First-principles data

With DFT-r2SCAN, we obtain for an unsaturated bond on a Ga atom bonded to three N atoms, close to the interface of SiO₂ on the polar faces of GaN (depth 0.7 Å in the GaN, Ga-polar (0001) face against SiO₂, interface 1) (remark: one site in one model; the same calculation in HSE06 failed its lab check on Si and SiC) a thermodynamic charge-state transition energy (+1/0) from the valence band top of GaN of 2.31 eV.